Calculated properties

bare Cu(111), full inhibitor layer of pentanenitrile (bound by BuCN → C5H8N* + ½ H2), 1.48 nm² cell, 6.1 molecules per nm² by r2SCAN+rVV10 (remark: the full layer is unfavourable at 200 °C and 100 Pa; this layer may not form) -> average length of the N–Cu bonds anchoring the molecules to the surface 2.05 Å, mean Bader charge of the largest adsorbed fragment of a molecule -0.58 e, change in the cell's dipole moment from the uninhibited surface (positive if its positive end points outward) 1.10 e Å